{"compound": "As for Si in plane 4 (site 1, with 4 Si as neighbours) at a contact of amorphous Ti0.50Si0.50 on Si, sample 1", "method": "r2SCAN (VASP, relaxed)", "bulk-to-site segregation energy [eV]": -0.273, "ΔΦBn [eV]": -0.447, "V_doped − V_undoped [Å3]": 3.19}
{"compound": "a-Ti0.50(Si,Ge)0.50/Si0.5Ge0.5 (wide contact sample 7, dopant: Ga on Ge, plane 3, site 5, NN: 2 Ge, 2 Si)", "method": "r2SCAN (VASP, relaxed)", "bulk-to-site segregation energy [eV]": -0.204, "ΔΦBn [eV]": 0.199, "V_doped − V_undoped [Å3]": -1.27}
{"compound": "wide sample 2 of an amorphous Ti0.50(Si,Ge)0.50 contact to Si0.5Ge0.5 with C inserted in a void within the film (site 1, without neighbours)", "method": "PET-MAD (a learned potential, unrelaxed)", "bulk-to-site segregation energy [eV]": 1.50}
{"compound": "wide sample 6 of the a-Ti0.50(Si,Ge)0.50/Si0.5Ge0.5 contact stack with As in place of Si in the film (site 6, coordination shell of 2 Ti, 2 Ge and 1 Si)", "method": "r2SCAN (VASP, relaxed)", "bulk-to-site segregation energy [eV]": -1.29, "ΔΦBn [eV]": -0.016, "V_doped − V_undoped [Å3]": 3.70}
{"compound": "Ga for Si in plane 3 (site 4, with 4 Si as neighbours) at a contact of amorphous Ti0.50Si0.50 on Si, sample 14", "method": "r2SCAN (VASP, relaxed)", "bulk-to-site segregation energy [eV]": -0.881, "ΔΦBn [eV]": 0.297, "V_doped − V_undoped [Å3]": 1.14}
{"compound": "Al for Si in the film (site 11, with 7 Ti and 2 Si as neighbours) at a contact of amorphous Ti0.50Si0.50 on Si, sample 7", "method": "PET-MAD (a learned potential, unrelaxed)", "bulk-to-site segregation energy [eV]": 0.0456}
{"compound": "In-doped a-Ni0.50Ge0.50/Ge contact sample 2 (dopant on Ge site 4, layer 2, coordination: 1 Ni + 4 Ge)", "method": "r2SCAN (VASP, relaxed, spin orbit: False)", "bulk-to-site segregation energy [eV]": -0.724, "ΔΦBn [eV]": 0.267, "V_doped − V_undoped [Å3]": 6.41}
{"compound": "In substituting for Ge in plane 3 (site 4, 2 Ge and 2 Si neighbors) at the a-Ti0.50(Si,Ge)0.50/Si0.5Ge0.5 interface, sample 1", "method": "r2SCAN (VASP, relaxed)", "bulk-to-site segregation energy [eV]": -0.523, "ΔΦBn [eV]": 0.608, "V_doped − V_undoped [Å3]": 5.70}
{"compound": "substitutional Sb on Si site 1 of plane 2, with 4 Si nearest neighbors, in sample 4 of an amorphous Co0.50Si0.50 contact to Si", "method": "r2SCAN (VASP, relaxed, force limit: 0.01)", "bulk-to-site segregation energy [eV]": -0.74, "ΔΦBn [eV]": -0.343, "V_doped − V_undoped [Å3]": 7.41}
{"compound": "a-Ti0.50(Si,Ge)0.50/Si0.5Ge0.5 (wide contact sample 7, dopant: Se on Ge, plane 3, site 7, NN: 2 Ge, 2 Si)", "method": "PET-MAD (a learned potential, unrelaxed)", "bulk-to-site segregation energy [eV]": -0.407}
{"compound": "B for Si in plane 1 (site 2, with 3 Co and 4 Si as neighbours) at a contact of amorphous Co0.50Si0.50 on Si, sample 1", "method": "HSE06 (our DFT code, unrelaxed)", "bulk-to-site segregation energy [eV]": -0.493, "ΔΦBn [eV]": 0.0594}
{"compound": "B-doped a-Ti0.50(Si,Ge)0.50 contact on Si0.5Ge0.5 (wide sample 6, dopant on Ge site 6 in layer 1, coordination 1 Ti + 1 Ge + 2 Si)", "method": "PET-MAD (a learned potential, unrelaxed)", "bulk-to-site segregation energy [eV]": 0.432}
{"compound": "substitutional S on Si site 1 (1 Ti, 1 Ge and 3 Si neighbors) in the amorphous Ti0.50(Si,Ge)0.50 contact layer on Si0.5Ge0.5 (sample 12)", "method": "PET-MAD (a learned potential, unrelaxed)", "bulk-to-site segregation energy [eV]": -1.00}
{"compound": "S-doped a-Ti0.50Si0.50/Si contact sample 6 (dopant on Si site 2, layer 1, coordination: 2 Ti + 3 Si)", "method": "PET-MAD (a learned potential, unrelaxed)", "bulk-to-site segregation energy [eV]": -1.24}
{"compound": "substitutional P on Si site 1 of plane 4, with 4 Si nearest neighbors, in sample 1 of an amorphous Ti0.33Si0.67 contact to Si", "method": "HSE06 + spin-orbit coupling", "bulk-to-site segregation energy [eV]": -0.68, "ΔΦBn [eV]": -0.868}
{"compound": "substitutional P on Si site 1 (1 Ge and 3 Si neighbors) in layer 3 of the a-Ti0.33(Si,Ge)0.67/Si0.5Ge0.5 interface (sample 3)", "method": "HSE06 (our DFT code, unrelaxed)", "bulk-to-site segregation energy [eV]": -0.595, "ΔΦBn [eV]": -0.934}
{"compound": "In substituting for Si in the film (site 1, 3 Ti and 3 Si neighbors) of the amorphous Ti0.50Si0.50/Si contact (wide sample 5)", "method": "HSE06 (VASP, unrelaxed)", "bulk-to-site segregation energy [eV]": -0.964, "ΔΦBn [eV]": 0.0418}
{"compound": "C in a void of the film (site 3, with 1 Ti and 4 Si as neighbours) at a contact of amorphous Ti0.50Si0.50 on Si, sample 2", "method": "PET-MAD (a learned potential, unrelaxed)", "bulk-to-site segregation energy [eV]": -0.0929}
{"compound": "In-doped a-Hf0.50Si0.50/Si contact sample 4 (dopant on Si site 1, layer 1, coordination: 1 Hf + 4 Si)", "method": "r2SCAN (VASP, relaxed, spin orbit: False)", "bulk-to-site segregation energy [eV]": -1.42, "ΔΦBn [eV]": 0.087, "V_doped − V_undoped [Å3]": 7.18}
{"compound": "Ga for Si in plane 4 (site 2, with 4 Si as neighbours) at a contact of amorphous Co0.50Si0.50 on Si, sample 2", "method": "r2SCAN (our DFT code, unrelaxed)", "bulk-to-site segregation energy [eV]": -0.172, "ΔΦBn [eV]": 0.447}
{"compound": "B in a void of the film (site 2, with 1 Ti and 2 Si as neighbours) at a contact of amorphous Ti0.50Si0.50 on Si, sample 4", "method": "r2SCAN (VASP, relaxed)", "bulk-to-site segregation energy [eV]": -0.775, "ΔΦBn [eV]": 0.235, "V_doped − V_undoped [Å3]": 15.2}
{"compound": "substitutional P on Ge site 1 of plane 2, with 4 Ge nearest neighbors, in sample 1 of an amorphous Ti0.50Ge0.50 contact to Ge", "method": "r2SCAN (VASP, relaxed)", "bulk-to-site segregation energy [eV]": -0.41, "ΔΦBn [eV]": -0.282, "V_doped − V_undoped [Å3]": -1.58}
{"compound": "substitutional Al on Si site 1 of plane 1, with 4 Si nearest neighbors, in sample 1 of an amorphous Pt0.50Si0.50 contact to Si", "method": "r2SCAN (VASP, relaxed, k points: 4, spin orbit: False)", "bulk-to-site segregation energy [eV]": -0.555, "ΔΦBn [eV]": 0.0798, "V_doped − V_undoped [Å3]": 3.27}
{"compound": "Ga for Si in plane 2 (site 2, with 2 Ge and 2 Si as neighbours) at a contact of amorphous Ni0.50(Si,Ge)0.50 on Si0.5Ge0.5, sample 1", "method": "PET-MAD (a learned potential, unrelaxed)", "bulk-to-site segregation energy [eV]": 0.0213}
{"compound": "Sb-doped a-Ti0.50Si0.50/Si contact sample 23 (dopant on Si site 4, layer 2, coordination: 2 Ti + 3 Si)", "method": "HSE06 + spin-orbit coupling", "bulk-to-site segregation energy [eV]": -1.47, "ΔΦBn [eV]": -0.278}
{"compound": "substitutional Se on Si site 2 of plane 3, with 4 Si nearest neighbors, in sample 1 of an amorphous Ti0.50Si0.50 contact to Si", "method": "r2SCAN (our DFT code, unrelaxed)", "bulk-to-site segregation energy [eV]": -0.454, "ΔΦBn [eV]": -0.361}
{"compound": "Sb_Si on the film side of the a-Ti0.50(Si,Ge)0.50/Si0.5Ge0.5 interface (sample 21, site 5, coordination: 7 Ti + 1 Ge)", "method": "HSE06 + spin-orbit coupling", "bulk-to-site segregation energy [eV]": -1.41, "ΔΦBn [eV]": 0.110}
{"compound": "Al in a void of the film (site 1, with 1 Ti, 2 Ge and 2 Si as neighbours) at a contact of amorphous Ti0.50(Si,Ge)0.50 on Si0.5Ge0.5, sample 12", "method": "r2SCAN (VASP, relaxed)", "bulk-to-site segregation energy [eV]": 0.0691, "ΔΦBn [eV]": -0.212, "V_doped − V_undoped [Å3]": 4.54}
{"compound": "Sn substituting for Si on the film side of the interface between Si and amorphous Ti0.50Si0.50 (sample 4, site 2, coordinated by 5 Ti and 2 Si)", "method": "HSE06 + spin-orbit coupling", "bulk-to-site segregation energy [eV]": -0.535, "ΔΦBn [eV]": -0.00634}
{"compound": "substitutional As on Si site 2 of plane 4, with 4 Si nearest neighbors, in sample 2 of an amorphous Co0.50Si0.50 contact to Si", "method": "r2SCAN (VASP, unrelaxed)", "bulk-to-site segregation energy [eV]": -0.593, "ΔΦBn [eV]": -0.899}